Simulation summary

Task: estimate the HSE06 hybrid DFT result for RhYH₆ (R-3m, rhombohedral).
Answer: electron effective mass m* 0.50 mₑ

Task: estimate the PBEsol+D3(BJ) result for Ga₄AsP₂Sb (I-4, tetragonal).
Answer: electron effective mass m* 0.08 mₑ

Q: What does r2SCAN meta-GGA give for Cd₃PbS₂Te₂ (P3m1, trigonal)?
A: The electron effective mass m* is 0.22 mₑ.

Task: estimate the r2SCAN+D3(BJ) result for YHSe₂ (Pmn2₁, orthorhombic).
Answer: electron effective mass m* 0.96 mₑ

Task: estimate the DFT (PBEsol) result for CdCaAsH (P6₃mc, hexagonal).
Answer: electron effective mass m* 0.46 mₑ

Task: estimate the DFT (PBEsol) result for ZrGe2O6 (P-31m) (remark: doubtful).
Answer: electron effective mass m* 0.82 mₑ

Task: estimate the DFT (PBEsol) result for Na₂ZnMgF₆ (Fm-3m, cubic).
Answer: electron effective mass m* 0.52 mₑ

Task: estimate the TASK result for AlGa₄InSb₆ (P3m1, trigonal).
Answer: electron effective mass m* 0.05 mₑ

Q: What does r2SCAN+D3(BJ)-ATM give for GaK₂F₅ (P4/mmm, tetragonal)?
A: The electron effective mass m* is 0.59 mₑ.

Task: estimate the DFT (PBEsol) result for InAgRb₂Br₄ (P2/m, monoclinic) (remark: doubtful).
Answer: electron effective mass m* 0.67 mₑ

Q: What does r2SCAN meta-GGA give for Zn₃AgKS₂O₂ (Cm, monoclinic)?
A: The electron effective mass m* is 0.24 mₑ.

Q: What does DFT (PBEsol) give for HgCd₂BeSe₄ (Pmm2, orthorhombic)?
A: The electron effective mass m* is 0.06 mₑ.

Task: estimate the r2SCAN meta-GGA result for AlScSe₂O₆F₂ (Pm, monoclinic).
Answer: electron effective mass m* 1.60 mₑ

Q: What does DFT (PBEsol) give for SnSrCs₂Cl₆ (Fm-3m, cubic)?
A: The electron effective mass m* is 0.54 mₑ.

Task: estimate the r2SCAN meta-GGA result for AgICl₆ (Fm-3m, cubic) (remark: doubtful: the gap is so narrow that the bands may be inverted).
Answer: electron effective mass m* 0.32 mₑ

Q: What does r2SCAN+D4 give for GaTl₃O₄Cl₄ (Fmm2, orthorhombic)?
A: The electron effective mass m* is 0.28 mₑ.